orthorhombic ordered HfSn₀.₅Ge₀.₅O₄ in Immm
functional: PBE
electron band mass: 0.32 m_e

cubic AgNaO(110) in F-43m, d_slab = 9.9 Å
functional: r2SCAN
remark: doubtful: it includes the strain energy of another functional's geometry
surface formation energy: 0.35 J/m^2

tetragonal ordered Ru₂As₀.₅P₀.₅ in P4mm
functional: PBEsol
DOS near E_F (about ±0.4 eV): 1.029 states/eV per atom

rhombohedral ordered Mg₀.₈Zn₀.₂O in R-3m, V_Zn⁰ defect, periodic cell with 40 atoms
functional: PBE
calculated max. energy gap near E_F: 3.515 eV
calculated energy separation between the highest filled and lowest empty states: 0.000 eV